DFT results

When an O atom (neighbours Zn at 1.91 Å (which has 4 O), In at 2.10 Å (5 O), Zn at 2.14 Å (5 O), In at 2.31 Å (5 O)) in amorphous InGaZnO4 quenched at 270 K/ps (quenched, defect-free, sample ID 7, 1 eV broadening applied, energy calibrant: measured ZnO peak) is calculated with r2SCAN with a full core hole (remark: such values missed their lab check; a learned potential made the glass), the onset of the O K-edge absorption (where the cross-section reaches 0.25 Mb) is 531.27 eV, the centroid of the O K-edge absorption (over 528 to 548 eV) is 538.47 eV, the peak energy of the O K-edge absorption (1st of 2 peaks) is 535.3 eV and the peak energy of the O K-edge absorption (2nd of 2 peaks) is 538.4 eV.